DFT results

WMoSn (space group I4/mmm), +0.5% biaxial strain in the (001) plane | HSE12s | density of states within about 0.2 eV of the Fermi level: 0.232 states/eV per atom | energy relative to the unstrained cell: 1.093 meV/atom | mean in-plane stress, positive in tension: 1.952 GPa
Co1 Ni5 (space group #123), -1.6% uniaxial strain along [110] | MEAM (force field) | lowest optical phonon at the zone centre (negative if imaginary): 104.8 cm⁻¹
V3 W5 (space group #123), on the lattice of Ta3W5 | HSE06 | theoretical band gap: 0.00 eV
Al1 Pt6 Sc1 (space group #123) | r2SCAN | density of states within about 0.2 eV of the Fermi level: 0.612 states/eV per atom
silicon carbide (space group #156), -1.5% biaxial strain in the (11-20) plane | G0W0+BSE | refractive index at 589 nm with excitons: 2.640; vs measured: unstrained SiC (moissanite, P63mc): refractive index 2.69 (single crystal)
Li3CrMo2O6 (space group C2/m) | optB86b-vdW (remark: not the ground state) | magnetic moment: 0.15 μB per atom
Ca2 Ru1 (space group #225) | r2SCAN | density: 3.749 g/cm³ | mean distance to the nearest neighbour: 2.965 Å | lattice constant a: 6.847 Å | mean distance from the Ru site to its 8 nearest neighbours: 2.965 Å
Ag2 Mo1 (space group #166) | r2SCAN | formation energy: 0.42 eV per atom
Ir1 Rb1 Se2 (space group #166) | HSE06 | theoretical band gap: 1.94 eV
Sn3SiO8 (space group Immm) | r2SCAN | density: 6.462 g/cm³ | mean distance to the nearest neighbour: 1.899 Å | lattice constant a: 6.139 Å | lattice constant b: 6.540 Å | lattice constant c: 6.557 Å | mean distance from the Si site to its 6 nearest neighbours: 1.840 Å
NaRa2O6I (space group Fm-3m) | LDA (remark: doubtful) | hole mass (harmonic mean over directions): 2.383 m_e
Co4 Fe1 Ga3 (space group #123) | r2SCAN | formation energy: -0.21 eV per atom